Simulation summary

Sr2Ag2TeSBr2 (space group Imma) by BEEF-vdW (remark: doubtful: it includes the strain energy of another functional's geometry) => ΔH_mix relative to SrAgTeBr (P4/nmm) and SrAgSBr (P4/nmm) 14.48 meV per atom